Computed values

[r2SCAN+rVV10 with HSE06 band edges] R-3m RbLaS2(10-14) on F-43m BeSe(110): valence-band offset (RbLaS2 minus BeSe) = 0.23 eV, conduction-band offset (RbLaS2 minus BeSe) = 0.32 eV
[r2SCAN+rVV10 with HSE06 band edges] Pmc21 ScAlN2 (010) [wurtzite (10-10)]/Pm-3m CsCl (110) heterointerface: valence-band offset (ScAlN2 minus CsCl) = 4.15 eV, conduction-band offset (ScAlN2 minus CsCl) = 1.77 eV
[r2SCAN+rVV10 with HSE06 band edges] R-3m Ba3V2O8 (01-12)/P63/m PrBr3 (10-10) heterointerface (remark: 4f levels left out): valence-band offset (Ba3V2O8 minus PrBr3) = -0.89 eV, conduction-band offset (Ba3V2O8 minus PrBr3) = 0.14 eV
[r2SCAN+rVV10 with HSE06 band edges] P-3m1 CaZn2As2 (10-11)/P-4m2 AlInAs2 (100) [zincblende (110)] heterointerface: valence-band offset (CaZn2As2 minus AlInAs2) = 0.58 eV, conduction-band offset (CaZn2As2 minus AlInAs2) = 0.40 eV